Computed values

compound & symmetry & method & unscreened plasma frequency [eV] & root mean square (RMS) electron velocity on the Fermi surface [×10⁵ m/s] & ρλ [×10⁻¹⁶ Ω m²] & smallest principal plasma frequency [eV] & maximum plasma frequency [eV] & ρλ product along the best axis [×10⁻¹⁶ Ω m²] \\
\hline
PtPdTa2 & No. 65 & r2SCAN & 6.19 & 6.14 & 8.31 & 6.14 & 6.29 & 8.06 \\